First-principles data

Compound	Space group	System	Functional	Remark	Lattice thermal conductivity at 200 K [W/(m K)]	Lattice thermal conductivity at 400 K [W/(m K)]	Lattice thermal conductivity at 600 K [W/(m K)]
wurtzite AlN	P6<sub>3</sub>mc	point defect Mg<sub>i</sub>, +2 charge state, 1 × 10²⁰ defects per cm³, excluding scattering by free carriers, isotropic average	r2SCAN + T-matrix and Boltzmann transport	this method missed its lab check on dopants that give free carriers; the defect's scattering is probably a little low	309	136	91.7
4H-SiC	P63mc	P on C's site, 4H polytype, quasi-cubic (k) C site, charge +1, no free-carrier scattering, 1e20 defects/cm³, averaged over directions	r2SCAN + T-matrix and Boltzmann transport	this method missed its lab check on dopants that give free carriers; the defect's scattering is probably a little low	567	196	123
rock-salt MgO	-	point defect N<sub>O</sub>, defect conc. 1E20/cm3, q = +1, 2 unpaired e⁻, excl. free-carrier scattering	r2SCAN + T-matrix and Boltzmann transport	this method missed its lab check on dopants that give free carriers; the defect's scattering is probably a little low; leaves out scattering by the defect's spin or reorientation	58.2	31.2	20.8
zinc-blende InP	F-43m	point defect S<sub>P</sub>, [defect] = 1×10²⁰ cm⁻³, q = +1, ignoring scattering from mobile carriers	r2SCAN + T-matrix and Boltzmann transport	this method missed its lab check on dopants that give free carriers; the defect's scattering is probably a little low	69.1	33.3	20.4
α-Al2O3	R-3c	Mn on Al's site, charge -1, 5 unpaired electrons, no free-carrier scattering, 1e20 defects/cm³, averaged over directions	HSE06 (partly with r2SCAN force constants) + T-matrix and Boltzmann transport	the same calculation in r2SCAN missed its lab check on dopants that give free carriers; the defect's scattering is probably a little low; leaves out scattering by the defect's spin or reorientation	53.2	22.3	14.9
GaInZnO<sub>4</sub>	R3m	point defect Er<sub>Zn</sub>, ordered structure, charge state +1, phonon-carrier scattering neglected, defect concentration 1×10²⁰ cm⁻³, directionally averaged	r2SCAN + T-matrix and Boltzmann transport	this method missed its lab check on dopants that give free carriers; the defect's scattering is probably a little low; the real, disordered material conducts heat much less well	28.5	13.5	9.10
diamond (C)	-	point defect N<sub>C</sub>, charge-neutral paramagnetic centers with 1 unpaired electron, N<sub>def</sub> = 1×10^20 cm^-3	PBEsol (partly with r2SCAN force constants) + T-matrix and Boltzmann transport	the same calculation in r2SCAN missed its lab check; leaves out scattering by the defect's spin or reorientation; from a small supercell, whose images affect the defect strongly	2370	835	612
zinc-blende GaAs	F-43m	I on As's site, charge +2, no free-carrier scattering, 1e20 defects/cm³	r2SCAN + T-matrix and Boltzmann transport	this method missed its lab check on dopants that give free carriers; the defect's scattering is probably a little low	31.8	18.5	13.2